Computed values

At the r2SCAN+rVV10 level, MoCl5 adsorbed on a full inhibitor layer of (dimethylamino)trimethylsilane (bound by SiMe3(NMe2) + H* → SiC3H9* + C2H7N; 2.8 per nm²) on a-SiO₂ (4.1 OH/nm²) (1.45 nm² cell) (remark: not checked against measurements; one patch of a glass that a learned potential made; the slab has a lower form) shows a ΔE_ads for the molecularly adsorbed state (negative = stable) of -0.56 eV.